tin antimonide (SnSb) (Pmna, #53), -1% equibiaxial strain in (001); PBE; mean biaxial stress (tension positive): -0.674 GPa
corundum-type Ta2Mg4O9, (11-20) plane strained biaxially by +3%, remaining dimensions unchanged; r²SCAN; mean biaxial stress (tension positive): 10.04 GPa
Ga2Rh3La (P6/mmm, #191), -1% equibiaxial strain in (0001); PBEsol; mean biaxial stress (tension positive): -2.352 GPa
SnPbSeTe (P21/m), +2.4% biaxial strain in the (100) plane; LDA; mean biaxial stress (tension positive): 2.086 GPa
GaYN2 (P3m1, #156), +1.2% equibiaxial strain in (0001); PBE; mean biaxial stress (tension positive): 1.693 GPa
AuLaCaSi3 (Amm2, #38), (001) plane strained biaxially by -2.25%, remaining dimensions unchanged; LDA; mean biaxial stress (tension positive): -4.657 GPa
CBTSe (BaCu2SnSe4) (Ama2, #40), -0.8% equibiaxial strain in (100); PBE (remark: doubtful); mean biaxial stress (tension positive): -0.353 GPa
rhombohedral rubidium germanium iodide, -3% equibiaxial strain in (10-10); PBEsol; mean biaxial stress (tension positive): -1.229 GPa
Nb3Sr2BaO9 (P4/mmm, #123), +0.8% equibiaxial strain in (110); PBEsol; mean biaxial stress (tension positive): 2.446 GPa
NbGaC2 (P6_3mc, #186), +3% equibiaxial strain in (11-20); PBEsol; mean biaxial stress (tension positive): 7.134 GPa
Cu5Na3O4 (Cm, #8), -2.4% equibiaxial strain in (001); PBEsol (remark: doubtful); mean biaxial stress (tension positive): -1.788 GPa
Pt3GeSi (Cmcm, #63), -2% equibiaxial strain in (001); r²SCAN; mean biaxial stress (tension positive): -3.956 GPa
Bi6GaIn5 (P-4m2, #115), (100) plane strained biaxially by +1.5%, remaining dimensions unchanged; PBEsol; mean biaxial stress (tension positive): 1.297 GPa
Ga3AsSb2 (I-4m2, #119), +3% equibiaxial strain in (001); LDA; mean biaxial stress (tension positive): 2.618 GPa
SnCd2SiO6 (R3, #146), (10-10) plane strained biaxially by -3.6%, remaining dimensions unchanged; PBEsol; mean biaxial stress (tension positive): -14.92 GPa
GaIn3Cd2O8 (R-3m, #166), (0001) plane strained biaxially by +1.6%, remaining dimensions unchanged; PBE; mean biaxial stress (tension positive): 4.683 GPa
ordered Si0.1Ge0.9 (Imm2, #44), (100) plane strained biaxially by -1.5%, remaining dimensions unchanged; PBEsol; mean biaxial stress (tension positive): -2.892 GPa
Sn2Ag5Pd (Pmm2, #25), +2% equibiaxial strain in (100); PBE; mean biaxial stress (tension positive): 2.324 GPa
AlGaSc2O6 (P-6m2, #187), -2.4% equibiaxial strain in (11-20); PBEsol; mean biaxial stress (tension positive): -7.282 GPa
SnGe2Si3N8 (Pm, #6), (001) plane strained biaxially by +3.6%, remaining dimensions unchanged; PBEsol; mean biaxial stress (tension positive): 12.89 GPa
antiperovskite ZnCNi3, +3% equibiaxial strain in (001); PBE (remark: doubtful); mean biaxial stress (tension positive): 9.993 GPa
MoRe2O9 (P4/mmm, #123), +1.2% equibiaxial strain in (001); PBE; mean biaxial stress (tension positive): 7.092 GPa
hafnium oxide (HfO2) (P4_2/nmc, #137), +3% equibiaxial strain in (001); PBEsol; mean biaxial stress (tension positive): 16.71 GPa
strontium titanate (SrTiO3) (R3m, #160), +1.5% equibiaxial strain in (11-20); rev-vdW-DF2; mean biaxial stress (tension positive): 4.261 GPa